Calculated properties

1. tetragonal O4TaY(100) (I-4m2, No. 119), d_slab = 4.0 Å: PBEsol (remark: doubtful: it includes the strain energy of another functional's geometry) surface energy per unit area 0.63 J/m^2
2. CoPd (P-6m2), (11-20) surface, 8.0 Å film: PET-OMat-S (machine-learned potential) surface energy per unit area 1.70 J/m^2
3. CsCl-type AlRu(110), d_slab = 4.2 Å: PBEsol (remark: doubtful: it includes the strain energy of another functional's geometry) surface energy per unit area 2.64 J/m^2
4. rhombohedral Al3Co(11-20) (R-3m, No. 166), d_slab = 7.0 Å: LDA (remark: doubtful: it includes the strain energy of another functional's geometry) surface energy per unit area 1.77 J/m^2
5. Na2Ag3Cl5 (C2/m), (010) surface, 7.9 Å film: PBE+D3 (remark: doubtful: it includes the strain energy of another functional's geometry) surface energy per unit area 0.56 J/m^2
6. monoclinic GeN4Si2(010) (P21/m, No. 11), d_slab = 7.5 Å: PET-OMAD-S (machine-learned potential) surface energy per unit area 2.55 J/m^2
7. hexagonal CMo(10-10) (P63/mmc, No. 194), d_slab = 5.0 Å: SevenNet-0 (machine-learned potential) surface energy per unit area 2.07 J/m^2
8. Heusler MnNi2Sb(110), d_slab = 8.4 Å: PET-OMat-S (machine-learned potential) surface energy per unit area 0.91 J/m^2
9. AgPt3Au2 (C2), (100) surface, 7.0 Å film: rev-vdW-DF2 (remark: doubtful: it includes the strain energy of another functional's geometry) surface energy per unit area 1.44 J/m^2
10. trigonal SeTe2Zn3(11-20) (P3m1, No. 156), d_slab = 6.3 Å: RPBE (remark: doubtful: it includes the strain energy of another functional's geometry) surface energy per unit area 0.21 J/m^2
11. hexagonal O2Ti(11-20) (P6222, No. 180), d_slab = 6.7 Å: Buckingham (force field) surface energy per unit area 0.54 J/m^2 [experiment: O2Ti (rutile, P42/mnm): mean surface energy 2.2 J/m² (surface enthalpy)]
12. orthorhombic LaGaO3 (Pnma), (100) surface, 5.5 Å film: PBEsol surface energy per unit area 1.07 J/m^2
13. monoclinic ordered Sb2S1.5Te1.5(010) (Cm, No. 8), d_slab = 4.1 Å: PBEsol surface energy per unit area 0.20 J/m^2
14. monoclinic ordered NiGe0.5Si0.5(001) (P21/m, No. 11), d_slab = 11.3 Å: SevenNet-0 (machine-learned potential) surface energy per unit area 1.00 J/m^2
15. Li2TaNbO6 (R-3), (11-20) surface, 10.3 Å film: LDA (remark: doubtful: it includes the strain energy of another functional's geometry) surface energy per unit area 1.34 J/m^2
16. rhombohedral CGePb2(11-20) (R3m, No. 160), d_slab = 6.6 Å: r2SCAN+SOC (remark: doubtful: it includes the strain energy of another functional's geometry) surface energy per unit area 0.85 J/m^2
17. rhombohedral AlGaO3(11-20) (R3c, No. 161), d_slab = 4.9 Å: PET-OMat-S (machine-learned potential) surface energy per unit area 1.47 J/m^2
18. moncheite (PtTe2), (10-10) surface plane, d_slab = 14.0 Å: PBE (remark: doubtful: it includes the strain energy of another functional's geometry) surface energy per unit area 0.47 J/m^2
19. orthorhombic ordered Si1.5Ge0.5C(100) (Imm2, No. 44), d_slab = 4.7 Å: PBE (remark: doubtful: it includes the strain energy of another functional's geometry) surface energy per unit area 1.64 J/m^2
20. stishovite (O2Si), (100) surface plane, d_slab = 8.4 Å: r2SCAN surface energy per unit area 1.38 J/m^2 [experiment: O2Si (phase not stated): mean surface energy 0.2577 J/m² (powder, filler surface in air, sum of dispersion and polar components, gravimetric wetting measurement)]
21. trigonal FeMnTe2(10-10) (P-3m1, No. 164), d_slab = 7.2 Å: SevenNet-l3i5 (machine-learned potential) surface energy per unit area 0.33 J/m^2
22. tetragonal Cu3Se2(100) (P-421m, No. 113), d_slab = 9.4 Å: r2SCAN+D3(BJ) (remark: doubtful: it includes the strain energy of another functional's geometry) surface energy per unit area 1.38 J/m^2
23. anhydrite (CaO4S) (Cmcm, No. 63), (001) surface plane, d_slab = 10.5 Å: PBEsol surface energy per unit area 0.36 J/m^2
24. β-Si3N4 (P63/m), (0001) surface, 4.4 Å film: PET-OMat-S+D3(BJ) (machine-learned potential) surface energy per unit area 3.18 J/m^2 [experiment: Si3N4 (phase not stated): mean surface energy 1.8 J/m² (powder, clean, not oxidised)]
25. vacancy-ordered double perovskite Cs2I6Te(111), d_slab = 6.7 Å: MACE-MPA-0 (machine-learned potential) surface energy per unit area 0.04 J/m^2
26. hexagonal GaP(10-10), d_slab = 10.1 Å: PBE+D3(BJ) (remark: doubtful: it includes the strain energy of another functional's geometry) surface energy per unit area 0.93 J/m^2 [experiment: GaP (zinc-blende, F-43m): surface energy 1.9 J/m² ((110) face)]
27. B2 TiCo (Pm-3m), (110) surface, 10.5 Å film: MEAM (force field) surface energy per unit area 2.80 J/m^2
28. WMo2 (Fmmm), (100) surface, 7.8 Å film: PBE (remark: doubtful: it includes the strain energy of another functional's geometry) surface energy per unit area 3.52 J/m^2
29. hexagonal N2NbV(11-20) (P-6m2, No. 187), d_slab = 7.1 Å: PBEsol surface energy per unit area 3.14 J/m^2
30. tetragonal Ge2Pd2Sr(100) (I4/mmm, No. 139), d_slab = 8.7 Å: r2SCAN (remark: doubtful: it includes the strain energy of another functional's geometry) surface energy per unit area 0.99 J/m^2
31. monoclinic ordered Hf0.5Ti0.5Si(010) (P21/m, No. 11), d_slab = 5.5 Å: PBEsol surface energy per unit area 2.09 J/m^2
32. ZrTiO4 (P2/c), (001) surface, 5.1 Å film: PBEsol surface energy per unit area 1.10 J/m^2